DFT results

compound & symmetry & case & functional & remark & result \\
\hline
SnIrMnTi & F$\bar{4}$3m, cubic & neutral Ir$_{\mathrm{Sn}}$ defect, 32-atom cell & r²SCAN & doubtful: the moment doesn't fit the electron count, so bands are partly filled on this k-mesh & net magnetic moment of the simulation cell (spin only) 23.35 μB; largest single-site spin moment (m$_{max}$) 3.527 μB \\
IGZO & R3m, rhombohedral & H$_{\mathrm{Ga}}$ defect, 1 in 4 & r²SCAN & - & net magnetic moment of the simulation cell (spin only) 2 μB; largest single-site spin moment (m$_{max}$) 0.206 μB \\
In2Ga2SSe3 & Pm & neutral Ga vacancy (next to 1 Ga, 2 S and 1 Se), 32-atom cell & BEEF-vdW & doubtful: the moment doesn't fit the electron count, so bands are partly filled on this k-mesh & net magnetic moment of the simulation cell (spin only) 0.663 μB; largest single-site spin moment (m$_{max}$) 0.095 μB \\
2H-barium nickelate & - & Au$_{\mathrm{Ni}}$ defect, 1 in 6 & GGA-PBEsol & - & net magnetic moment of the simulation cell (spin only) 1 μB; largest single-site spin moment (m$_{max}$) 0.264 μB \\
Sc3IrO6 & R-3 & neutral Ir vacancy (site 2 of 2), 40-atom cell & r²SCAN & doubtful: two programs disagree under PBEsol & net magnetic moment of the simulation cell (spin only) 3 μB \\
TlLaI & - & Sr$_{\mathrm{La}}$ defect in a sheet, 1 in 8 & GGA-PBEsol & doubtful: the moment doesn't fit the electron count, so bands are partly filled on this k-mesh & net magnetic moment of the simulation cell (spin only) 0.552 μB; largest single-site spin moment (m$_{max}$) 0.031 μB \\
Ra2MgMoO6 & Fm-3m & neutral O vacancy, 30-atom cell & GGA-PBEsol & doubtful: the moment doesn't fit the electron count, so bands are partly filled on this k-mesh & net magnetic moment of the simulation cell (spin only) 1.724 μB; largest single-site spin moment (m$_{max}$) 0.599 μB \\
K$_{4}$Cu$_{2}$SbBi & Amm2, orthorhombic & Sn$_{\mathrm{Sb}}$ defect, 1 in 4 & r²SCAN+rVV10 & doubtful & net magnetic moment of the simulation cell (spin only) 0.500 μB; largest single-site spin moment (m$_{max}$) 0.057 μB \\
Al2NP & R3m & neutral Al vacancy (4-fold site), 52-atom cell & r²SCAN+D3(BJ) & - & net magnetic moment of the simulation cell (spin only) 0.925 μB; largest single-site spin moment (m$_{max}$) 0.229 μB \\
ordered In$_{0.5}$Ga$_{0.25}$Al$_{0.25}$P & Pc, monoclinic & neutral V$_{\mathrm{Al}}$ defect, 32-atom cell & r²SCAN & doubtful: the moment doesn't fit the electron count, so bands are partly filled on this k-mesh & net magnetic moment of the simulation cell (spin only) 0.707 μB; largest single-site spin moment (m$_{max}$) 0.071 μB \\
HfTi5N4O6 & Cm & Si substituting for N (site 1 of 4), 1 in 12 & r²SCAN+D3(BJ)-ATM & - & net magnetic moment of the simulation cell (spin only) 1 μB; largest single-site spin moment (m$_{max}$) 0.282 μB \\
VMoNb$_{2}$S$_{8}$ & P$\bar{6}$m2, hexagonal & Sb$_{\mathrm{S}}$ defect (site 1 of 4), 12.5% Sb & HSE12s & - & net magnetic moment of the simulation cell (spin only) 1.743 μB; largest single-site spin moment (m$_{max}$) 1.219 μB \\